At the r2SCAN+rVV10 level, the Mg adatom on single-layer 1T-PtSe2 (remark: this method missed its lab check on metal adatoms) shows an E_ad, free-atom reference (negative for exothermic adsorption) of -0.989 eV.

According to DFT-PBEsol, a single Cu adatom on one pseudomorphic layer of Co grown on Rh(111) (remark: the same calculation in r2SCAN+rVV10 missed its lab check on metal adatoms; the added element's arrangement is assumed) has an E_ad, free-atom reference (negative for exothermic adsorption) of -3.574 eV.

At the r2SCAN+rVV10 level, a single Y adatom on bare TiN(111), ending in Ti (remark: this method missed its lab check on metal adatoms; the program warned about an electronic state; the slab's magnetism may be an artefact) shows an E_ad, free-atom reference (negative for exothermic adsorption) of -4.721 eV.

At the r2SCAN+rVV10 level, a single Ti adatom on Cu(100) under 3% of biaxial tension (remark: this method missed its lab check on metal adatoms) shows an E_ad, free-atom reference (negative for exothermic adsorption) of -3.504 eV.